m-hafnia, Hf-site Au, most stable geometry for each charge state | DD-r²SCAN (remark: not checked against measurements) | lowest principal value of the elastic dipole (positive if it expands the crystal) (charge +1, Fermi level at the valence band top): -10.3 eV | middle principal value of the elastic dipole (positive if it expands the crystal) (charge +1, Fermi level at the valence band top): 0.3 eV | highest principal value of the elastic dipole (positive if it expands the crystal) (charge +1, Fermi level at the valence band top): 7.9 eV
β-Ga2O3 [C2/m], Pb on Ga's site, in its lowest form at each charge | DFT (r2SCAN) (remark: not checked against measurements) | lowest principal value of the elastic dipole (positive if it expands the crystal) (charge +1, Fermi level at the valence band top): 10.5 eV | middle principal value of the elastic dipole (positive if it expands the crystal) (charge +1, Fermi level at the valence band top): 12.4 eV | highest principal value of the elastic dipole (positive if it expands the crystal) (charge +1, Fermi level at the valence band top): 14.6 eV
ordered Hf0.5Zr0.5O2 [Pc], native O interstitial next to Hf-site W, chemically ordered alloy, most stable configuration at every charge state | hybrid DFT (HSE06) (remark: not checked against measurements) | lowest principal value of the elastic dipole (positive if it expands the crystal) (charge +2, Fermi level at the valence band top): -8.7 eV | middle principal value of the elastic dipole (positive if it expands the crystal) (charge +2, Fermi level at the valence band top): 8.1 eV | highest principal value of the elastic dipole (positive if it expands the crystal) (charge +2, Fermi level at the valence band top): 9.3 eV
theta-aluminum oxide, H interstitial defect, most stable configuration on the diffusion path | DFT (PBEsol) (remark: not checked against measurements) | lowest principal value of the elastic dipole (positive if it expands the crystal) (charge +1, Fermi level at the valence band top): -1.2 eV | middle principal value of the elastic dipole (positive if it expands the crystal) (charge +1, Fermi level at the valence band top): 3.1 eV | highest principal value of the elastic dipole (positive if it expands the crystal) (charge +1, Fermi level at the valence band top): 5.8 eV
2H-aluminum nitride, Al-site Li next to Al-site B, most stable geometry for each charge state | hybrid DFT (HSE06) (remark: not checked against measurements) | lowest principal value of the elastic dipole (positive if it expands the crystal) (charge -1, Fermi level at the valence band top): -14.5 eV | middle principal value of the elastic dipole (positive if it expands the crystal) (charge -1, Fermi level at the valence band top): -5.7 eV | highest principal value of the elastic dipole (positive if it expands the crystal) (charge -1, Fermi level at the valence band top): -2.2 eV
wurtzite gallium nitride [P6_3mc], H interstitial defect next to a vacant N site, most stable geometry for each charge state | hybrid DFT (HSE06) (remark: not checked against measurements) | lowest principal value of the elastic dipole (positive if it expands the crystal) (charge 0): -3.2 eV | middle principal value of the elastic dipole (positive if it expands the crystal) (charge 0): 0.4 eV | highest principal value of the elastic dipole (positive if it expands the crystal) (charge 0): 10.1 eV
4H-silicon carbide, O interstitial defect next to C-site F, most stable geometry for each charge state | DD-r²SCAN (remark: not checked against measurements) | lowest principal value of the elastic dipole (positive if it expands the crystal) (charge 0): 9.6 eV | middle principal value of the elastic dipole (positive if it expands the crystal) (charge 0): 13.0 eV | highest principal value of the elastic dipole (positive if it expands the crystal) (charge 0): 24.2 eV
diamond (carbon), Y at a substitutional site, most stable geometry for each charge state | DD-r²SCAN (remark: the spin is unsure) | lowest principal value of the elastic dipole (positive if it expands the crystal) (charge +1, Fermi level at the valence band top): 36.7 eV | middle principal value of the elastic dipole (positive if it expands the crystal) (charge +1, Fermi level at the valence band top): 49.6 eV | highest principal value of the elastic dipole (positive if it expands the crystal) (charge +1, Fermi level at the valence band top): 63.1 eV
wurtzite zinc oxide [P6_3mc], H interstitial defect next to Zn-site Na, most stable geometry for each charge state | DFT (r2SCAN) (remark: not checked against measurements) | lowest principal value of the elastic dipole (positive if it expands the crystal) (charge 0): 8.1 eV | middle principal value of the elastic dipole (positive if it expands the crystal) (charge 0): 8.4 eV | highest principal value of the elastic dipole (positive if it expands the crystal) (charge 0): 8.9 eV
β-Si3N4 [P63/m], Al on Si's site next to interstitial O, in its lowest form at each charge | hybrid DFT (HSE06) (remark: the supercell may bias an open shell's anisotropy; not checked against measurements) | lowest principal value of the elastic dipole (positive if it expands the crystal) (charge +1, Fermi level at the valence band top): 8.2 eV | middle principal value of the elastic dipole (positive if it expands the crystal) (charge +1, Fermi level at the valence band top): 13.5 eV | highest principal value of the elastic dipole (positive if it expands the crystal) (charge +1, Fermi level at the valence band top): 13.9 eV
diamond cubic silicon, Au at a substitutional site, most stable geometry for each charge state | DD-r²SCAN (remark: the spin is unsure) | lowest principal value of the elastic dipole (positive if it expands the crystal) (charge +1, Fermi level at the valence band top): -3.3 eV | middle principal value of the elastic dipole (positive if it expands the crystal) (charge +1, Fermi level at the valence band top): -3.3 eV | highest principal value of the elastic dipole (positive if it expands the crystal) (charge +1, Fermi level at the valence band top): 11.0 eV
rock-salt magnesium oxide, vacant Mg site next to O-site F, most stable geometry for each charge state | HSEsol (remark: not checked against measurements) | lowest principal value of the elastic dipole (positive if it expands the crystal) (charge -1, Fermi level at the valence band top): 1.1 eV | middle principal value of the elastic dipole (positive if it expands the crystal) (charge -1, Fermi level at the valence band top): 3.3 eV | highest principal value of the elastic dipole (positive if it expands the crystal) (charge -1, Fermi level at the valence band top): 3.3 eV
IGZO (InGaZnO4) [P2/m], Ga-site Zr, ordered-cation model, ground-state structure for each q | DD-r²SCAN (remark: not checked against measurements) | lowest principal value of the elastic dipole (positive if it expands the crystal) (charge +1, Fermi level at the valence band top): 9.5 eV | middle principal value of the elastic dipole (positive if it expands the crystal) (charge +1, Fermi level at the valence band top): 9.5 eV | highest principal value of the elastic dipole (positive if it expands the crystal) (charge +1, Fermi level at the valence band top): 18.1 eV
α-quartz silica, Si-site Sb, most stable geometry for each charge state | hybrid DFT (HSE06) (remark: not checked against measurements) | lowest principal value of the elastic dipole (positive if it expands the crystal) (charge -1, Fermi level at the valence band top): 0.0 eV | middle principal value of the elastic dipole (positive if it expands the crystal) (charge -1, Fermi level at the valence band top): 0.0 eV | highest principal value of the elastic dipole (positive if it expands the crystal) (charge -1, Fermi level at the valence band top): 18.2 eV